Within r2SCAN, LaRhSiN (#129) is found to have an a-axis length of 3.993 Å, a cell parameter along the c axis of 8.246 Å, a theoretical density of 7.172 g/cm3 and a ⟨d_NN⟩ of 2.075 Å. Within r2SCAN, Nb7Au (#123) is found to have an a-axis length of 6.521 Å, a cell parameter along the c axis of 3.369 Å, a theoretical density of 9.821 g/cm3 and a ⟨d_NN⟩ of 2.834 Å.